First-principles data

AcZn₂PN₄ (I4̄2m), +0.75% biaxial strain in the (100) plane by PBEsol -> theoretical bandgap 1.42 eV
ordered CdAs₀.₇₅P₁.₂₅ (P2) by PBEsol -> theoretical bandgap 0.55 eV